DFT results

Formula & Space group & Case & Functional & Remark & Quadrupole coupling eQVzz/h of ⁶⁹Ga [MHz] & Net spin on the atom (in its Voronoi cell) [electrons] \\
\hline
beta-gallium oxide & - & interstitial C atom, charge +3, spin 1/2, about Cs symmetry, nucleus: Ga with 4 O at 1.79 to 1.97 Å, 2.4 Å from the atom with the most spin, mean of 2 alike & DD-PBE0 on HSE06 geometries & this charge is never the stable one & 43.2 & 0.011 \\
wurtzite GaN & P63mc & Al on Ga's site next to interstitial N, charge +1, spin 1, about Cs symmetry, nucleus: Ga with 4 N at 1.90 to 1.96 Å, 1.96 Å from the atom with the most spin, mean of 2 alike & DD-PBE0 on HSE06 geometries & - & 47.0 & 0.032 \\